DFT results

| Crystal | System | Functional | Remark | ²⁹Si Fermi contact term [MHz] | Axial component b of the ²⁹Si hyperfine tensor (A∥ = a + 2b) [MHz] |
|---|---|---|---|---|---|
| silicon-I | Reᵢ, charge -1, spin 1, about Td symmetry, nucleus: Si with 4 Si at 2.31 to 2.35 Å, 4.76 Å from the atom with the most spin, mean of 4 alike | HSE06 hybrid DFT | sensitive to the k-mesh; the isotropic part lacks core polarization | 7.44 | 0.38 |